Calculated properties

## MnCl2(10-14), reaction Mn(CH3)* + Cl* + CH4(g) → Mn(CH3)2* + HCl(g) at a top Mn atom (originally bonded to 5 Cl), 1.58 nm² cell
rev-vdW-DF2//r2SCAN+rVV10 results
remark: not checked against measurements; a state may be metastable
reaction energy for uptake of the ligand: 2.52 eV

## unmodified (10-10) surface of B4-type (wurtzite) ZnO, reaction Zn(OiPr)* + iPrOH(g) → Zn(OiPr)2* + H* (on O) at a top Zn atom (originally bonded to 3 O), 1.34 nm² supercell
HSE06-D3(BJ)//r2SCAN+rVV10 results
remark: not checked against measurements
reaction energy for uptake of the ligand: -1.60 eV